W on In's site with added H near the interface of amorphous Al2O3 on amorphous In3GaZn2O8 (6.5 Å into the amorphous In3GaZn2O8 from interface 1) was studied in HISS (remark: one site in one model; shallow levels aren't counted), where its preferred charge state for a Fermi level at the valence band top of amorphous In3GaZn2O8 equals 4 e and its stable defect charge for the Fermi level at the bottom of the conduction band of amorphous In3GaZn2O8 equals 3 e.

Sc-doped rocksalt GaN with 58.3% of the cation sites substituted (σ = 0, single SQS configuration, Sc28Ga20N48) was studied in r²SCAN+rVV10, where its cell volume per cation equals 21.09 Å3.

the elementary step cyclo[C(CH2CH3)(SiH)CHCHCHCH]_ads → cyclo[C(CH2CH3)(Si)CHCHCHCH]_ads + H_ads at the Si-terminated CoSi2(111) surface was studied in optB88-vdW//rev-vdW-DF2 (remark: the same calculation in rev-vdW-DF2 missed its lab check), where its E_TS − E_IS, with the adsorbed reactant as initial state equals 1.07 eV.

surface-bound H2 on silicon-terminated TaSi2(10-12) was studied in detailed balance with unit sticking on rev-vdW-DF2 (remark: this method missed its lab check on binding energies), where its log10 k_des(200 °C) in s⁻¹ equals 11.2, its log10 k_des(300 °C) in s⁻¹ equals 11.2 and its log10 k_des(400 °C) in s⁻¹ equals 11.1.

the aqueous cleavage of the Si-N bond of Si(OH)F2-NHSiH3 (a cluster model of silicon nitride) by HF2⁻ (3 further explicit waters, etchant at 1 mol/L, associative path) was studied in r²SCAN-D4/SMD//B3LYP-D4 (remark: this method missed its lab check; no saddle was found, so a constrained structure stands in for it; in ωB97M-V/SMD it lies below a neighboring minimum, so is no barrier from that side), where its Gibbs free energy change from the isolated reactants to transition state 3 (silicon–nitrogen bond scission) at 25 °C equals -17.3 kJ/mol.

Within harmonic transition-state theory on r²SCAN+rVV10//rev-vdW-DF2, the dissociation of adsorbed SiHCH3 into adsorbed SiCH3 and H on Ru(0001) (remark: the same calculation in rev-vdW-DF2 missed its lab check on barriers) is found to have a log10(k_rev/s⁻¹) at 300 °C, per site at unit coverages of 10.8.

Within r²SCAN with HSE06 band edges, Zr-site vanadium in ferroelectric orthorhombic zirconia (remark: this method missed its lab check on levels) is found to have a ZPL (h⁺ capture at q = -1) of 2.79 eV, a relaxation energy E_rel (hole capture, initial charge -1) of 1.00 eV, a mean energy of the phonons coupled to hole capture by a centre of charge -1 of 57 meV, a HR factor S, lower limit (h⁺ capture, charge state -1) of 17.6, a classical barrier ΔE_b for non-radiative hole capture in the -1 charge state of 0.80 eV and an emission FWHM at room temperature for hole capture in charge state -1 of 0.63 eV.

Within r²SCAN ΔSCF, P on Si's site next to interstitial H in beta-Si3N4 (P63/m) (charge -2, atom: N with 1 H at 1.02 Å and 2 Si at 1.69 Å, 1.0 Å from the defect) (remark: such values missed their lab check) is found to have a N 1s binding energy shift with respect to the corresponding site in the pristine bulk of -1.14 eV, a N 1s core-level binding energy shift relative to the average over N sites in the perfect crystal of -1.44 eV, an initial-state N 1s binding-energy shift with respect to the corresponding site in the pristine crystal of -1.39 eV and a final-state relaxation contribution to the N 1s BE shift from the perfect-lattice value at the same site of 0.25 eV.

Within detailed balance with unit sticking on RPBE//rev-vdW-DF2, AlCpI2 adsorbed on Al-terminated Al3Ti(110) (remark: the same calculation in rev-vdW-DF2 missed its lab check on binding energies; some starts fell apart, so it may be short-lived) is found to have a log10 k_des(200 °C) in s⁻¹ of 7.7, a log10 k_des(300 °C) in s⁻¹ of 9.4 and a log10 k_des(400 °C) in s⁻¹ of 10.6.

hydroxylated wz-ZnO(0001) with a bridging OH density of 5.6 nm⁻², after HCl adsorption to 5.5 nm⁻² (simulation cell with a 1.08 nm² cross-section parallel to the surface) was studied in r²SCAN+rVV10 (remark: a rebuilt layer, which a real surface needn't reach; the polar slab has an unscreened field), where its mean net atomic charge (Bader) before modification, surface Zn that gains 1 added Cl neighbors equals 1.30 e, its average Bader charge on surface Zn atoms with 1 added Cl, after surface modification equals 1.25 e, its pre-modification average Zn–O back-bond distance (bonds that remain unbroken) at surface Zn sites that bind 1 added Cl equals 1.972 Å and its post-modification average Zn–O back-bond distance (unbroken bonds) at surface Zn sites with 1 added Cl equals 1.981 Å.

Within r²SCAN-D4//ωB97X-D3(BJ), the gas-phase reaction SiH(CH3)3 + N2H4 → Si(CH3)3(NHNH2) + H2 is found to have a molar reaction enthalpy Δ_rH at T = 298 K of -52.7 kJ/mol.

La-substituted wurtzite Al0.67Sc0.33N (16.7% cation-site substitution) (film orientation (0001), -1% biaxial strain, Al24Sc16La8N48 simulation cell, one quasi-random structure) was studied in DFT-LDA (remark: not checked against measurements), where its lattice constant a equals 3.358 Å and its c-axis lattice constant equals 5.143 Å.

the formation of [Cu(HO2)3(H2O)2]⁻ from [Cu(HO2)2(H2O)3] and HO2⁻ in aqueous solution with release of H2O (ligand, in any protonation state: peroxide) was studied in r²SCAN-D4/SMD//B3LYP-D4 with 12 explicit outer waters (remark: the same calculation in ωB97M-V/SMD missed its lab check; the method's mean absolute error on like measurements is 1.9 log units), where its log K for binding at 25 °C equals 0.5.

the gas-phase reaction Al(N(CH3)2)3 → AlH(N(CH3)2)2 + CH3NCH2 was studied in ωB97M-V//PBE0-D3(BJ) (remark: this method missed its lab check on main-group barriers), where its activation enthalpy at 298 K (one step) equals 181.4 kJ/mol.

Within r²SCAN-D4//ωB97X-D3(BJ), the gas-phase dissociative ionization e⁻ + SnEt3Cl → SnEt2Cl⁺ + C2H5 + 2 e⁻ (remark: not checked against measurements) is found to have a thermodynamic threshold energy at 0 K of 9.20 eV.

Within ωB97M-V without VV10//ωB97X-D3(BJ), gaseous Hf(NH2) (name: amidohafnium) is found to have a molecular dipole moment of 0.51 D.

A Zn atom (bonded to 6 O at 1.99 to 2.27 Å) in InGaZnO4 with an amorphous structure (melt-quench model no. 2, without defects) was studied in HSE06 on r²SCAN geometries (remark: such values missed their lab check; a learned potential made the glass; the sign means little, as η is near 1), where its C_Q(⁶⁷Zn) equals -3.0 MHz.

Within ωB97M-V//ωB97X-D3(BJ), the gas-phase dissociative ionization e⁻ + SiCl(NMe2)3 → SiCl(NMe2)2⁺ + NMe2 + 2 e⁻ (remark: not checked against measurements) is found to have a thermodynamic threshold energy at 0 K of 9.96 eV.

Within r²SCAN with HSE06 band edges, Si-site Pt in zinc-blende GeSi is found to have a max. stable charge state q of 1 e and a lower end of the stable charge-state range of -1 e.

gaseous Au(PH3) (name: (phosphine)gold) was studied in ωB97X-D3(BJ), where its r(Au-P) equals 2.339 Å.

Within r2SCAN meta-GGA, an In atom (bonded to 4 O; to 5 O without the defect; 2.38 Å from the defect) at an O vacancy (charge 0; the missing O was bonded to 2 In, 1 Ga and 1 Zn; nearest metals Ga at 1.3 Å, In at 2.0 Å, In at 2.4 Å, Zn at 2.5 Å and In at 3.5 Å) in amorphous 4:1:1 indium-gallium-zinc oxide (remark: such values missed their lab check, which had only other elements; a learned potential made the glass) is found to have a ¹¹⁵In quadrupolar coupling constant C_Q of 302 MHz and an EFG asymmetry parameter η of 0.37.

Within HSE06 on r²SCAN geometries, an O atom (bonded to 1 Ga and 2 Zn; 3.30 Å from the defect) at an O vacancy (charge 0; the missing O was bonded to 2 Ga and 1 Zn; nearest metals Zn at 1.6 Å, Ga at 1.6 Å, Ga at 2.7 Å, Zn at 3.7 Å and Ga at 3.7 Å) in amorphous gallium zinc oxide with an atomic Ga:Zn ratio of 1:1 (remark: such values missed their lab check; a learned potential made the glass) is found to have a NQCC C_Q for ¹⁷O of 2.87 MHz.

An O atom (neighbours Ga at 1.86 Å (which has 4 O), Ga at 1.88 Å (4 O), In at 2.43 Å (6 O)) in amorphous indium gallium oxide with an atomic In:Ga ratio of 3:1 (melt-quench model no. 2, without defects) was studied in LAK ΔSCF on r²SCAN geometries (remark: not checked against measurements; a learned potential made the glass), where its O 1s core-level binding energy shift relative to the O average in the defect-free film equals 0.30 eV.

Within ωB97M(2) with measured sublimation enthalpies, the reaction 1/2 [RhCl(CO)2]2(g) + 1/4 [AlH(CH3)2]2(g) → Rh(s) + 1/2 Al(CH3)Cl2(g) + 2 CO(g) + 1/2 CH4(g) (remark: the same calculation in ωB97M-V missed its lab check) is found to have a 298 K reaction enthalpy of -0.17 eV.